Computed values

When the (10-10) face of ruthenium with one rhodium atom incorporated substitutionally in its first atomic layer is calculated with r2SCAN+rVV10 on rescaled rev-vdW-DF2 geometries (remark: the same calculation in rev-vdW-DF2 missed its lab check on pure metals), the substitutional energy of Rh at the Ru site (μ_Rh and μ_Ru from the pure solids) is -0.39 eV and the segregation energy relative to the equivalent site 4.6 Å below the surface (negative if this site is favored) is -0.33 eV. We ran rev-vdW-DF2//r2SCAN+rVV10 on a neutral Sb atom on N's site in H-covered (0001) surface of GaN (H on three top atoms in four, 1.05 nm² cell) (remark: r2SCAN+rVV10 missed its lab check; includes a rearrangement of the surface; other bonds change too) and found that its segregation energy from the 6th to the 2nd atomic layer, negative if favorable is -5.15 eV.